Calculated properties

Ni replacing Cu in LiCuAl$_{2}$S$_{4}$ in No. 7 was studied in the study of a defect (r2SCAN, against HSE06's band edges), where its ΔH$_{f}$ of the defect at E$_{F}$ = E$_{VBM}$ + E$_{g}$/2 in its most favorable growth limit equals 0.42 eV. Li replacing Mg in ordered MgTe$_{0.25}$Se$_{0.75}$ in No. 215 was studied in the study of a defect (r2SCAN+rVV10, against HSE06's band edges, with one trapped carrier's self-interaction removed), where its ΔH$_{f}$ of the defect at E$_{F}$ = E$_{VBM}$ + E$_{g}$/2 in its most favorable growth limit equals 0.77 eV. Within the study of a defect (r2SCAN, against HSE06's band edges), interstitial Cl in rhombohedral BiAlO3 in R3c is found to have a ΔH$_{f}$ of the defect at E$_{F}$ = E$_{VBM}$ + E$_{g}$/2 in its most favorable growth limit of 7.66 eV and a chlorine interstitial defect formation energy relative to the pure element, with the Fermi level at midgap of 5.91 eV. Within the study of a defect (r2SCAN+rVV10, against HSE06's band edges), interstitial H in Zn2GeSiAs4 in I-4 is found to have a ΔH$_{f}$ of the defect at E$_{F}$ = E$_{VBM}$ + E$_{g}$/2 in its most favorable growth limit of 1.92 eV.